First-principles data

| compound | space group | system | method | m_e* [m0] |
|---|---|---|---|---|
| Cd1 Hg1 S4 Zn2 | P3m1, no. 156 | -2% isotropic strain within the (0001) plane | DFT-PBE | 0.11 |
| K1 La1 O6 Ti2 | Amm2, no. 38 | - | DFT (LDA) | 0.90 |